{"compound": "sigma-5 (310)[001] symmetric tilt grain boundary in fcc Ir with F impurity", "system": "substituting for Ir on the boundary plane, one solute atom per 0.94 nm²", "method": "r²SCAN", "remark": "this method missed its lab check", "E_seg relative to a substitutional site in bulk Ir (negative if bound) [eV]": -1.39}